{"formula": "Ta₃AlC₂", "sg": "No. 194", "case": "Na_Ta (3-fold site), substitution level 1/24", "xc": "PBEsol", "substitution energy [eV]": 3.44}
{"formula": "SrRu₂Ge₂", "sg": "No. 139", "xc": "r2SCAN", "lattice constant a [Å]": 4.322, "lattice constant c [Å]": 10.33, "density [g/cm³]": 7.487, "mean distance to the nearest neighbour [Å]": 2.618, "shortest distance between two atoms [Å]": 2.431}
{"formula": "Ba₃Zn₂Ge₄", "case": "(110) slab, ~8 Å thick, indexed on the ordered crystal's axes, outermost Zn replaced by Mg", "xc": "PBEsol", "mean distance to the nearest neighbour [Å]": 2.758, "height between the outermost atoms [Å]": 7.191, "distance from a replaced site to the nearest atom of the rest of the film [Å]": 2.568}
{"formula": "AgCdInSe₃", "sg": "No. 8", "xc": "HSE06", "formation energy [eV/atom]": -0.61}
{"formula": "MgLaNO", "sg": "No. 26", "xc": "PBEsol", "remark": "doubtful", "hole mass (harmonic mean over directions) [m_e]": 0.998}
{"formula": "ordered Ba₀.₂₅Sr₀.₇₅Ir", "sg": "No. 6", "xc": "r2SCAN", "density of states within about 0.4 eV of the Fermi level [states/eV per atom]": 0.500, "energy of mixing from BaIr and SrIr in the Pnma structure [meV/atom]": 4.322}
{"formula": "ZrS₂ (zirconium disulfide)", "sg": "No. 166", "case": "2D sheet, 3-layer-thick film", "xc": "LDA", "cleavage energy [J/m2]": 0.17}
{"formula": "URuB4", "sg": "Cmmm", "case": "(010) surface, 14.0 Å film", "xc": "WC", "density of states within about 0.2 eV of the Fermi level [states/eV per atom]": 1.033}
{"formula": "2H-ScCuO₂", "case": "Nb_Cu, substitution level 1/8", "xc": "HSE06", "remark": "doubtful: differences from other cells or methods may come from unequal k-meshes, smearings or other settings", "largest spin moment on one atom [μB]": 0.875}
{"formula": "ordered In₀.₅Al₀.₅S", "sg": "No. 62", "xc": "r2SCAN+rVV10", "hole mass (harmonic mean over directions) [m_e]": 0.446}
{"formula": "(100) UIr₂Si₂ surface", "sg": "No. 129", "case": "8.1-Å-thick slab", "xc": "PBEsol", "remark": "not the ground state", "density of states within about 0.2 eV of the Fermi level [states/eV per atom]": 1.504, "spin polarisation near the Fermi level [%]": 60.42, "largest spin moment on one atom [μB]": 1.695}
{"formula": "sodalite-type Sr₄Al₆O₁₂S", "case": "Sn_Al, substitution level 1/12", "xc": "LDA", "remark": "doubtful: the moment doesn't fit the electron count, so bands are partly filled on this k-mesh", "net spin moment of the cell [μB]": 0.749, "largest spin moment on one atom [μB]": 0.159}